Calculated properties

[HSE06] diamond-cubic Ge, lattice vacancy, at the measured lattice, charge -1, spin 1/2, about Cs symmetry, nucleus: Ge with 4 Ge at 2.45 to 2.49 Å, 2.49 Å from the atom with the most spin, mean of 2 alike (remark: probably depends on the cell's size; sensitive to the k-mesh; rough, as it's sensitive to the k-mesh; the isotropic part lacks core polarization): a_iso(⁷³Ge) = -5.54 MHz, anisotropic ⁷³Ge hyperfine coupling constant b (A∥ = a + 2b) = -2.27 MHz
[PBEsol on HSE06 geometries] zinc-blende SiGe, germanium interstitial, an ordered alloy, charge +1, spin 1/2, about Cs symmetry, nucleus: Ge with 4 Ge at 2.44 to 2.60 Å and 1 Si at 2.47 Å, part of the defect, 2.47 Å from the atom with the most spin (remark: this charge is never the stable one; the isotropic part lacks core polarization): a_iso(⁷³Ge) = -33.8 MHz, anisotropic ⁷³Ge hyperfine coupling constant b (A∥ = a + 2b) = -1.36 MHz